DFT results

Within r2SCAN+rVV10, the potassium uranium titanium selenide K₂U₂TiSe₆ (space group C2/m) is found to have a Vzz at the K nucleus of -1.56 ×10²¹ V/m², a potassium electric field gradient (EFG) asymmetry parameter of 0.11, a K quadrupolar coupling magnitude of 2.27 MHz, a highest-frequency K NQR line of 1.14 MHz, a Vzz at the Ti nucleus of 1.29 ×10²¹ V/m² and a titanium electric field gradient (EFG) asymmetry parameter of 0.15.